{"formula": "intermetallic BaAgZn2", "sg": "R3m", "case": "neutral Zn vacancy (site 1 of 2), 32-atom cell, from the pure elements", "xc": "GAM", "remark": "doubtful: it includes the strain energy of another functional's geometry", "formation enthalpy [eV]": 0.15}
{"formula": "strontium chromium arsenide SrCr2As2", "sg": "I4/mmm", "case": "neutral Cr vacancy, 25-atom cell, from the pure elements", "xc": "PET-OMat-S (machine-learned potential)", "remark": "not the ground state", "formation enthalpy [eV]": 0.30}
{"formula": "CoNi4Si10", "sg": "C2/m", "case": "neutral Co-on-Si antisite (site 1 of 5), 45-atom cell, from the pure elements", "xc": "MACE-MPA-0 (machine-learned potential)", "formation enthalpy [eV]": -0.45}
{"formula": "calcium nickel carbide Ca2NiC2", "sg": "P-3m1", "case": "neutral C vacancy, 30-atom cell, from the pure elements", "xc": "HSE06", "remark": "doubtful: it includes the strain energy of another functional's geometry", "formation enthalpy [eV]": 1.81}